Computed values

compound  space group  case  method  remark  result
ordered Sn0.25Si0.75  Fmm2  -  PBEsol  -  lattice constant a 4.017 Å; lattice constant b 9.613 Å; lattice constant c 10.16 Å; density 3.435 g/cm³; mean distance to the nearest neighbour 2.414 Å; mean distance from Si to its 4 nearest neighbours 2.444 Å
MgGeSSe  R3m  neutral S vacancy (V_S), 28-atom cell, from the pure elements  PET-OMat-S (machine-learned potential)  -  formation energy 2.75 eV
CsCl-type CsH(1 1 0)  Pm-3m  5.4 Å film  PBE  -  distance between the film's outermost nuclei 2.695 Å; shortest distance between two atoms 3.118 Å
Si6GeC2Sn3  Cm  -  rev-vdW-DF2  -  volume 19.4 Å³ per atom
ScS  -  (110) film, about 11 Å thick  PBEsol  -  lattice constant a 3.643 Å; lattice constant b 5.153 Å; mean distance to the nearest neighbour 2.520 Å; height between the outermost atoms 9.312 Å
WIrO6  P4/mmm  neutral O vacancy (next to 2 Ir), 32-atom cell  PBEsol  -  density of states within about 0.4 eV of the Fermi level 0.475 states/eV per atom
Ti2AuCu(1 1 0)  P4mm  4.5 Å film  PBEsol  -  surface energy 1.82 J/m²
ordered Sc0.75Ga0.25N(1 0 0)  I4/mmm  9.0 Å film  PBE  -  ionization potential 3.84 eV
Ba4CdSnAs4  Cm  -  LDA  doubtful: it includes the strain energy of another functional's geometry  formation energy -0.89 eV per atom
RuNiGeSi  P21  -  PET-OMat-S (machine-learned potential)  -  shear modulus (Hill average) 73.75 GPa; Young's modulus (Hill average) 194.2 GPa; Poisson's ratio (Hill average) 0.317; longitudinal speed of sound in a polycrystal 5.748 km/s; transverse speed of sound in a polycrystal 2.977 km/s; elastic Debye temperature 422.0 K
ZnSiSb2  P3m1  -  PET-OMat-S (machine-learned potential)  -  formation energy 0.11 eV per atom
AlSiGeTaO8  I-4m2  -  SevenNet-0 (machine-learned potential)  -  formation energy -2.44 eV per atom
NaCoF4  Cmmm  O replacing F (O_F) (next to 1 Co), 25% O  WC  -  net spin moment of the cell 3 μB; largest spin moment on one atom 1.972 μB
ordered WS0.5Se1.5  Pmn21  -  LDA  -  computed widest gap near the Fermi level 0.809 eV; computed gap between filled and empty levels 0.809 eV
Cu2Mn2AsSb  P4mm  neutral Cu vacancy (V_Cu), 24-atom cell  PBEsol  -  density of states within about 0.4 eV of the Fermi level 0.437 states/eV per atom; spin polarisation near the Fermi level -1.65 %; net spin moment of the cell 1.059 μB; largest spin moment on one atom 3.456 μB
ScSbSTe2  Cm  sheet, 2 layers  HSEsol  doubtful: the step to a band edge, which was taken from another method's bands, may not hold here  ionization potential 4.91 eV
sinoite (Si2N2O)  -  (1 1 0) facet, 9.4 Å film  PBE0@PBE  -  computed band gap 5.92 eV
YRu3AlSi  P-6m2  Ti replacing Y (Ti_Y), 1 in 6  PBEsol  -  density of states within about 0.4 eV of the Fermi level 0.906 states/eV per atom
RbBiF6  R-3  neutral native F interstitial (F_i), under +2% of biaxial strain in the (0001) plane, 24-atom cell, from the pure elements  SevenNet-l3i5+D3(BJ) (machine-learned potential)  -  formation energy 0.42 eV
Ta3SbO8F4  Fmmm  -  SevenNet-0 (machine-learned potential)  -  formation energy -2.55 eV per atom
Ba2PbTiO6  P4mm  neutral Ti vacancy (V_Ti), 40-atom cell, from the pure elements  PBE  -  formation energy 14.45 eV
CsCl-type MgRh(1 1 0)  -  6.5 Å film  PBEsol  -  mean distance to the nearest neighbour 2.627 Å; distance between the film's outermost nuclei 4.501 Å; shortest distance between two atoms 2.580 Å
AgSe  F-43m  neutral Se vacancy (V_Se), 32-atom cell, Ag-rich  PET-OMat-S (machine-learned potential)  -  formation energy 0.02 eV
Sn2Ge2SSe3  R3m  neutral Sn-on-S antisite, 32-atom cell, from the pure elements  SevenNet-l3i5 (machine-learned potential)  -  formation energy 1.51 eV
FeB-type TiSi(0 0 1)  -  7.4 Å film  r2SCAN  -  work function 4.11 eV
WGe2(0 0 1)  I4/mmm  12.4 Å film  revPBE  -  density of states within about 0.2 eV of the Fermi level 0.724 states/eV per atom
AlB2-type ZrB2  P6/mmm  (11-20) surface, 4.7 Å film  LDA  doubtful: the k-mesh, or the interpolation on it, may be too coarse  density of states within about 0.2 eV of the Fermi level 0.362 states/eV per atom
HfNi2Sb(10-10)  P63/mmc  3.7 Å film  RPBE  -  work function 3.05 eV
In2AlGaAs3Sb  Pmm2  -  PBEsol  -  formation energy -0.22 eV per atom
ordered GaTe0.5S0.5  R3m  atomically thin sheet, 4 layers  r²SCAN+D3(BJ)  -  mean distance to the nearest neighbour 2.461 Å; height between the outermost atoms 28.81 Å; mean spacing of the layers 8.033 Å
CuAl3  C2/m  Ge replacing Al (Ge_Al) (next to 9 Al and 3 Cu), 1 in 27  PBEsol  -  density of states within about 0.4 eV of the Fermi level 0.354 states/eV per atom
ordered Hf0.25Ti0.75O2  I-42m  -  PBE  doubtful: it includes the strain energy of another functional's geometry  formation energy -3.04 eV per atom